Calculated properties

orthorhombic CaTi3O7 (space group Pnma) was studied in r2SCAN, where its Fröhlich coupling constant α for holes equals 4.77 and its hole polaron binding energy equals 386 meV.
Within r2SCAN+rVV10 and r2SCAN, hexagonal W3Te4Se2 (space group P-6m2) is found to have a Fröhlich coupling constant α for holes of 0.053, a hole polaron binding energy of 1.4 meV and an effective mass of the hole polaron of 0.68 m0.